Compound; Symmetry; System; Method; Remark; Result
Sc2O2S; P63/mmc; holes; r²SCAN + spin-orbit coupling; -; "Seebeck coefficient at 900 K (doping 1e+18 per cm³) 724 μV/K; Seebeck coefficient at 900 K (doping 1e+19 per cm³) 526 μV/K; Seebeck coefficient at 900 K (doping 1e+20 per cm³) 328 μV/K; Seebeck coefficient at 900 K (doping 1e+21 per cm³) 138 μV/K"
MnCrSnO6; P4_2nm; -; r²SCAN+U; -; "rms displacement at 298 K (Mn, c) 0.049 Å; rms displacement at 298 K (Mn, perpendicular to c) 0.053 Å; rms displacement at 298 K (Cr, c) 0.049 Å; rms displacement at 298 K (Cr, perpendicular to c) 0.056 Å; rms displacement at 298 K (Sn, c) 0.049 Å; rms displacement at 298 K (Sn, perpendicular to c) 0.056 Å"
LaNiBN; P4/nmm; -; r2SCAN; -; "rms displacement at 298 K (La, c) 0.082 Å; rms displacement at 298 K (La, perpendicular to c) 0.066 Å; rms displacement at 298 K (Ni, c) 0.072 Å; rms displacement at 298 K (Ni, perpendicular to c) 0.079 Å; rms displacement at 298 K (B, c) 0.092 Å; rms displacement at 298 K (B, perpendicular to c) 0.087 Å"
Ag3SiF7; Cm; -; r2SCAN; -; "nearest neighbours (Si–F) 1.67 Å; nearest neighbours (Ag–F) 2.22 Å"
Mg(AsF6)2; P-1; temperature: 300 K; r²SCAN+rVV10; -; "cubic forces at classical thermal displacements percent of harmonic 15; four phonon percent of heat carrying phonons scattering 22; tunnelling percent of conductivity 14"
Rb2PtC2; P-3m1; CB electrons; HSE06 + spin-orbit coupling; -; "Seebeck coefficient at 600 K (doping 1e+18 per cm³) -587 μV/K; Seebeck coefficient at 600 K (doping 1e+19 per cm³) -390 μV/K; Seebeck coefficient at 600 K (doping 1e+20 per cm³) -202 μV/K; Seebeck coefficient at 600 K (doping 1e+21 per cm³) -64 μV/K"
BaTaNbS6; P3; temperature: 300 K; r²SCAN+rVV10; -; "frequency below which heat is carried in 100 nm grains (50%) 32 cm-1; frequency below which heat is carried in 100 nm grains (90%) 144 cm-1"
LiNb3O8; P21/c; holes; r²SCAN + spin-orbit coupling; The holes are so heavy that they may hop rather than move in bands, which the calculation assumes; "Seebeck coefficient at 900 K (doping 1e+18 per cm³) 822 μV/K; Seebeck coefficient at 900 K (doping 1e+19 per cm³) 624 μV/K; Seebeck coefficient at 900 K (doping 1e+20 per cm³) 426 μV/K; Seebeck coefficient at 900 K (doping 1e+21 per cm³) 230 μV/K"
MgHg2Se3; Imm2; -; r²SCAN+rVV10 and r²SCAN; -; "elastic constant (C11) 77.1 GPa; elastic constant (C12) 34.2 GPa; elastic constant (C13) 47.9 GPa; elastic constant (C22) 74.7 GPa; elastic constant (C23) 46.1 GPa; elastic constant (C33) 60.8 GPa"
KCr3S5; C2/m; temperature: 600 K; r2SCAN; -; "frequency below which heat is carried (50%) 72 cm-1; frequency below which heat is carried (90%) 182 cm-1"
pyrite-type SiP2; Pa-3; CB electrons; HSE06 + spin-orbit coupling; -; "Seebeck coefficient at 900 K (doping 1e+18 per cm³) 20 μV/K; Seebeck coefficient at 900 K (doping 1e+19 per cm³) 19 μV/K; Seebeck coefficient at 900 K (doping 1e+20 per cm³) 15 μV/K; Seebeck coefficient at 900 K (doping 1e+21 per cm³) -37 μV/K"
cristobalite-type BAsO4; I-4; temperature: 600 K; r2SCAN; -; "frequency below which heat is carried in 100 nm grains (50%) 116 cm-1; frequency below which heat is carried in 100 nm grains (90%) 225 cm-1"
Ba3CeZrS6; R-3c; temperature: 300 K; r²SCAN+rVV10; -; "cubic forces at classical thermal displacements percent of harmonic 17; four phonon percent of heat carrying phonons scattering 5; tunnelling percent of conductivity 9"
CsLiSO4; Pnma; CB electrons; r²SCAN + spin-orbit coupling; -; "Seebeck coefficient at 900 K (doping 1e+18 per cm³) -554 μV/K; Seebeck coefficient at 900 K (doping 1e+19 per cm³) -357 μV/K; Seebeck coefficient at 900 K (doping 1e+20 per cm³) -172 μV/K"
SrSnS3; Pnma; temperature: 600 K; r2SCAN; -; "frequency below which heat is carried in 100 nm grains (50%) 52 cm-1; frequency below which heat is carried in 100 nm grains (90%) 140 cm-1"
CuCo3Sn2S8; Imm2; temperature: 600 K; r2SCAN; -; "frequency below which heat is carried (50%) 46 cm-1; frequency below which heat is carried (90%) 105 cm-1"